Simulation summary

formula; space group; system; theory; remark; formation energy [eV]
NiTiGe; Pnma, No. 62; neutral H interstitial (H_i), 24-atom cell, from the pure elements; GGA-PBEsol; -; 0.05
fcc Ir; -; neutral N interstitial (N_i), 27-atom cell, from the pure elements; PET-OMat-S (machine-learned potential); -; 3.07
Bi2AlGa; P3m1, No. 156; neutral Bi-on-Ga antisite (Bi_Ga), 36-atom cell, from the pure elements; GGA-PBEsol; -; 0.88
AlGa3O6; Cm, No. 8; neutral O-site vacancy (V_O) (site 5 of 6), 30-atom cell, from the pure elements; SevenNet-0 (machine-learned potential); -; 5.17
Cs3BrI2; Cmmm, No. 65; neutral Br-site vacancy (V_Br), 24-atom cell, from the pure elements; GGA-PBEsol; -; 4.12
Al5P2As3; R3m, No. 160; neutral Al-site vacancy (V_Al) (site 3 of 5), 70-atom cell, from the pure elements; r2SCAN meta-GGA; doubtful: it includes the strain energy of another functional's geometry; 5.25
Mo2S3Se; P3m1, No. 156; neutral S-on-Mo antisite (S_Mo) (next to 6 S), 24-atom cell, from the pure elements; vdW-DF-C09; doubtful: it includes the strain energy of another functional's geometry; 6.14
Mo3W2C5; P-6m2, No. 187; neutral W-site vacancy (V_W), 40-atom cell, from the pure elements; GGA-PBE; -; 5.77